aqueous cleavage of the Si-O bond of Si(OH)-O at a corner of the cube Si8O12, whose other corners bear H (a cluster model of SiO2) by water, pure water, 3 explicit water molecules added, via the associative pathway by ωB97M-V/SMD//B3LYP-D4 (remark: this method missed its lab check) → Gibbs free energy barrier at 25 °C (largest rise from the reactants or any preceding minimum) 97.9 kJ mol⁻¹, decadic logarithm of the Eyring–Polanyi rate per bond in s⁻¹ at 25 °C in neat water -4.4
Mo(C6H6)(CO)* → Mo(C6H6)* + CO* on Mo(110) by harmonic transition-state theory on rev-vdW-DF2 (remark: this method missed its lab check on barriers; close to its periodic image, so may depend on the cell's size; an earlier saddle may be higher) → log10 of the forward rate coefficient in s⁻¹ at 200 °C 6.3, log10 of the forward rate coefficient in s⁻¹ at 300 °C 7.6, log10 of the forward rate coefficient in s⁻¹ at 400 °C 8.5
clean Ge(001)-(2×1) surface, εxx = εyy = −3.0%, neutral B atom on Ge's site, 1.20 nm² supercell by rev-vdW-DF2//r²SCAN+rVV10 (remark: r2SCAN+rVV10 missed its lab check) → ΔE_seg (L9 → L1, surface layer), <0 favourable 0.69 eV, ΔE_seg (L9 → L2), <0 favourable 0.30 eV, ΔE(9→3) between dimer rows, negative when favorable 0.24 eV, ΔE(9→3) under a dimer row, negative when favorable 0.06 eV, energy of the atom in the fourth layer between the dimer rows relative to the ninth layer 0.18 eV, fourth-layer segregation energy under a dimer row, referenced to the ninth layer, negative if favourable -0.14 eV
AlN(0001) with three NH2 and one NH3 per four surface Al atoms, Mo(C6H6)2 adsorbed, A = 1.00 nm², P = 10 Pa by transition-state theory on optB88-vdW//r²SCAN+rVV10 (remark: not checked against measurements; a structure isn't fully relaxed; the polar slab has an unscreened field) → log10 of the equilibrium fractional coverage by the intact molecule at 250 °C, ignoring reactions -6.2
the Si adatom on Si-terminated C40 TaSi2(10-10), top atoms shifted to the lowest form found in the cut's own cell by r²SCAN + transition-state theory with r²SCAN vibrations (remark: this method missed its lab check on pure metals' adatoms; its lowest form is Si vacancy plus 2 × Si adatom; a lower path may exist; this form of the face wouldn't be stable in equilibrium) → base-10 logarithm of the defect diffusion coefficient (cm²/s) across [010] at 300 °C -13.5
dissociation of SiIOC(CH3)(CHC(CH3)(O))* into acac* and SiI* on Si-terminated NiSi2(111), acac: acetylacetonate by harmonic transition-state theory on rev-vdW-DF2 (remark: this method missed its lab check on barriers) → log10 of the forward rate coefficient in s⁻¹ at 200 °C 1.2, log10 of the forward rate coefficient in s⁻¹ at 300 °C 3.5, log10 of the forward rate coefficient in s⁻¹ at 400 °C 5.1, log₁₀(k_−1/s⁻¹), reverse step, per site with θ = 1 for each reacting adsorbate, T = 300 °C 6.6
H-terminated Si(110) (except at the reaction site), reaction SiF4(g) → SiF3* + F* (dissociative adsorption) at two bonded surface atoms (bare Si and bare Si), cell area 1.25 nm² by transition-state theory on r²SCAN+rVV10 (remark: this method missed its lab check on barriers) → log10 of the barrier-crossing rate in s⁻¹ per vacant site from the gas phase at 400 °C and 1 Torr -0.1, log10 of the barrier-crossing rate in s⁻¹ per vacant site from the gas phase at 600 °C and 1 Torr 0.4, log10 of the barrier-crossing rate in s⁻¹ per vacant site from the gas phase at 800 °C and 1 Torr 0.8, log10 of the barrier-crossing rate in s⁻¹ per vacant site from the gas phase at 1000 °C and 1 Torr 1.1, log10(k/s⁻¹) from the adsorbed state at 400 °C 8.1, log10(k/s⁻¹) from the adsorbed state at 600 °C 8.9
an isolated pair of neutral K and Ta atoms, lowest electronic state found, spin-unrestricted by scalar-relativistic r²SCAN → spin-squared expectation value ⟨S²⟩ at 2.2 Å 6.03, spin-squared expectation value ⟨S²⟩ at 2.4 Å 6.04, spin-squared expectation value ⟨S²⟩ at 2.6 Å 6.05, spin-squared expectation value ⟨S²⟩ at 2.8 Å 6.05
a-InGaZnO4 obtained at a quenching rate of 3 K ps⁻¹, In atom (bonded to 6 O at 2.08 to 2.27 Å), pristine structure from quench run 7 by LAK on r²SCAN geometries (remark: such values missed their lab check, which had only other elements; a learned potential made the glass; the sign means little, as η is near 1) → nuclear quadrupole interaction constant C_Q(¹¹⁵In) -173 MHz
Si–O bond cleavage in Si(OH)3-OSiH3 (a cluster model of SiO2) by F⁻ in aqueous solution, 1 M etchant, 3 more waters treated explicitly, associative channel by DLPNO-CCSD(T)/CBS//B3LYP-D4 plus ωB97M-V/SMD solvation (remark: this method missed its lab check; the change with temperature is unreliable) → per-bond log10 TST rate (rate in s⁻¹) for 1 M etchant at T = 80 °C 2.2
reaction Al(CH3)(Cp)* → Al(Cp)* + CH3* on Al/Ir-terminated IrAl(110) by rev-vdW-DF2 (remark: this method missed its lab check) → Ea from the adsorbed reactant 1.52 eV
GaN (wurtzite), Be content 16.7% and Sn content 16.7% of cation sites, fully relaxed Ga32Be8Sn8N48 supercell, one special quasi-random structure by HSE06 on r²SCAN+rVV10 geometries (remark: this method missed its lab check) → computed energy gap (counting any defect levels) 2.30 eV
HZO in P21, substitutional Ce impurity at the Zr site (CeZr), ordered phase of the alloy by HSE (remark: not checked against measurements) → E_ZPL (hole capture, initial charge -1) 3.47 eV, structural relaxation energy after a defect of charge -1 captures a hole 1.00 eV, average phonon energy for hole capture in charge state -1 74 meV, lower limit of the Huang-Rhys parameter for hole capture at q = -1 13.5, classical barrier for nonradiative hole capture in charge state -1 1.52 eV, PL peak position for radiative hole capture by the -1 charge state 2.47 eV
HfNiSi in Pnma, r2SCAN structure, axes b < a < c by HSE06 + Boltzmann transport with a constant relaxation time (remark: the same calculation in r2SCAN missed its lab check on Hall coefficients for a constant mean free path; its Fermi surface is small, so slight doping could change this greatly; a component's sign depends on the scattering that is assumed) → 295 K ordinary Hall coeff. (low field, B along a, − for electrons, + for holes) -257 ×10⁻¹⁰ m³/C, ordinary Hall effect (OHE) coefficient in a weak b-axis magnetic field at 295 K (negative for electrons) 52.8 ×10⁻¹⁰ m³/C, low-field ordinary Hall coeff. (295 K, B ∥ c, n-type negative) 103 ×10⁻¹⁰ m³/C, direction-averaged ordinary low-field Hall coefficient RH at 295 K (negative for electrons) -33.4 ×10⁻¹⁰ m³/C
CH3C(CH2)OH adsorbed on Si-terminated MnP-type RhSi(011) (axes b < a < c) by optB88-vdW//rev-vdW-DF2 (remark: the same calculation in rev-vdW-DF2 missed its lab check) → adsorption energy (negative values indicate binding) -1.11 eV, formation energy w.r.t. CH4(g) + H2O(g) + H2(g) 2.20 eV
amorphous SiO2 with 4.1 OH per nm², reaction [C2H3O2]* + Ru(EtCp)2 → EtCp* + [C2H3O2]Ru(EtCp) (Ru(EtCp)2 = bis(ethylcyclopentadienyl)ruthenium) at a full inhibitor layer of acetic acid (bound by AcOH + OH* → C2H3O2* + H2O; 3.4 per nm²), 1.45 nm² cell, gas at 10 Pa by transition-state theory on r²SCAN+rVV10 (remark: not checked against measurements; from a constrained structure, not a true saddle; one patch of a glass that a learned potential made; the slab has a lower form; with estimated vibrations) → log10(net TOF / s⁻¹) at 150 °C, without competing reactions -32.7, log10(net TOF / s⁻¹) at 250 °C, without competing reactions -26.9, log10(net TOF / s⁻¹) at 350 °C, without competing reactions -23.1
O vacancy in amorphous In–Ga–Zn–O with a cation ratio In:Ga:Zn of 2:3:1, O site with 1 In + 2 Ga neighbours, averaged over 10 sites, EF = CBM, ½O2 reference by HSE (remark: a learned potential made the glass; not checked against measurements; some of its traps are shallow in r2SCAN, and may ionise in a larger cell) → defect formation energy, q = 0 3.55 eV
reaction of adsorbed NH3 with adsorbed I to form adsorbed NH2 and adsorbed HI on the Al-terminated (110) facet of Al3Ta by rev-vdW-DF2 (remark: not checked against measurements) → reaction energy relative to isolated adsorbed species, without coadsorbate interactions 1.10 eV
I⁻ + CH3⁺ ion-pair channel of gas-phase CH3I under electron impact by B2GP-PLYP-D3(BJ)//ωB97X-D3(BJ) (remark: not checked against measurements) → 0 K thermochemical threshold energy 9.14 eV
polar Pca2₁ phase of Hf0.5Zr0.5O2 with 6.25 cat.% Mg and compensating vacancies on 3.12% of O sites, 0 GPa, one Hf15Zr15Mg2O62 quasirandom supercell, spatially uniform +P to −P switching, cross-plane oxygen motion through Pbcm by GGA-PBEsol (remark: the same calculation in r2SCAN+rVV10 missed its lab check; real films switch at far lower fields) → ideal coercive field from the steepest point of the switching energy profile, forward 20.5 MV/cm, intrinsic coercive field for backward switching, from the steepest slope of the energy path 14.9 MV/cm
4H-SiC(0001):H (one Si–H bond per topmost Si), reaction Si-H* + MoOCl4 → Si-Cl* + MoHOCl3, surface cell area 0.98 nm² by HSE06-D3(BJ)//r²SCAN+rVV10 (remark: r2SCAN+rVV10 missed its lab check on barriers; on the hexagonally stacked one of this polytype's two terraces) → ETS relative to the separated reactants 1.15 eV
ruthenium in P63/mmc, self-supporting film (orientation (10-10), thickness 3.05 nm), 26 atomic layers thick, both Ru surface layers 0.78 Å above the subsurface layer as cut, current in the [1-210] direction at 300 K by PBEsol on rescaled r²SCAN geometries (remark: not checked against measurements; functionals differ widely on its moments) → ballistic electrical conductance per unit width with a rigid -0.2 eV shift of the Fermi level 51.3 G₀/nm, ballistic electrical conductance per unit width with a rigid -0.1 eV shift of the Fermi level 51.1 G₀/nm, ballistic electrical conductance per unit width with a rigid +0.1 eV shift of the Fermi level 49.6 G₀/nm, ballistic electrical conductance per unit width with a rigid +0.2 eV shift of the Fermi level 51.9 G₀/nm
W-terminated WC-type WC(0001) / bcc W(110) junction, lowest layer listed first, 14 and 15 surface cells matched, strain within 1.4%, close-packed rows parallel by r²SCAN (remark: an idealized interface) → net Bader charge on the lower WC per unit interface area 0.5 e/nm², Q_Bader/A of the upper W -0.5 e/nm²
the reaction MoF6* + SiH3* → MoF5* + SiH3F* on Si-terminated tetragonal MoSi2(112) by r²SCAN+rVV10//rev-vdW-DF2 (remark: the same calculation in rev-vdW-DF2 missed its lab check; the saddle is only one stage's, and another may be higher; DFT didn't follow the whole path) → transition-state energy relative to the separately adsorbed reactants 1.85 eV
TiSi2(111) (Strukturbericht C54, Si termination) with I on one top-plane Si site, cell edges a₀ < b₀ < c₀, I sits off the site in the optimized structure by rev-vdW-DF2 (remark: this method missed its lab check on pure metals; the clean surface is partly reconstructed) → substitution energy of I for Si (I referenced to gas-phase HI minus ½ H2, Si to solid Si) -1.64 eV, energy of segregation from the corresponding site 4.4 Å deep to this site (negative if favorable) -4.04 eV
surface step AlH(CH3)2Cl* + Rh(CO)2* → Al(CH3)2Cl* + RhH(CO)2* on the Al/Rh-terminated (110) face of RhAl by RPBE//rev-vdW-DF2 (remark: a bond is so stretched that an adsorbate may be little more than its pieces; the saddle has no imaginary mode on a rigid slab; the barrier may be far too high, as the path may not begin at the reactant's lowest pose) → transition-state energy relative to the separately adsorbed reactants 0.88 eV
niobium in Im-3m, freestanding NW (wire axis ∥ [100], D = 0.79 nm), 9 atoms/cell by r²SCAN (remark: not checked against measurements; magnetic here, unlike the bulk, perhaps spuriously) → excess energy with respect to bulk at 0 K 1.385 eV atom⁻¹, effective surface energy γ_eff at 0 K (excess energy per nominal area) 2.41 J m-2
gas-phase dissociation Ta(vinyl)Cl4⁺ (rearranged) → Ta(vinyl)Cl3 + Cl⁺ by ωB97M-V//ωB97X-D3(BJ) (remark: not checked against measurements) → fragmentation energy at 0 K 7.84 eV
GaN:Ge (P63mc, [Ge] = 1.2×10²¹ cm⁻³, 2.78% of N sites), periodic neutral impurities, r2SCAN lattice of the undoped host, spin-orbit coupling neglected by HSE06 on r²SCAN geometries (remark: not checked against measurements) → computed mean energy of the second-lowest majority-spin impurity band in the gap (above the valence band edge) 1.10 eV, computed bottom of the second-lowest majority-spin impurity band in the gap (above the valence band edge) 0.94 eV, computed top of the second-lowest majority-spin impurity band in the gap (above the valence band edge) 1.31 eV, filling of the second-lowest majority-spin impurity band in the gap 100 %, share on Ge of the second-lowest majority-spin impurity band in the gap 30 %, proportion of the second-lowest in-gap impurity band localised on the neighbours of Ge (majority spin) 24 %
an N vacancy near the interface of Si2N2O on Si(001), 0.7 Å into the amorphous Si2N2O from interface 2, at a site bonded to 3 Si by HSE (remark: one site in one model; one charge is only metastable; the defect moves or rebonds away from this site; this method missed its lab check; includes rebonding) → offset ΔQ of the potential energy minima in the configuration coordinate diagram, +1/-1 10.8 amu^½ Å
reaction Ru(dmbd)(CO)2* → Ru(dmbd)(CO)* + CO* on Al-terminated RuAl(100), dmbd: 2,3-dimethylbutadiene by optB88-vdW//rev-vdW-DF2 (remark: this method puts whole depositions too far uphill) → reaction energy relative to isolated adsorbed species, without coadsorbate interactions -0.12 eV
gas-phase reaction SeH(NH2) → SeH + NH2 by ωB97M(2)//PBE0-D3(BJ) (remark: not checked against measurements) → bond dissociation enthalpy at 298 K 241.1 kJ mol⁻¹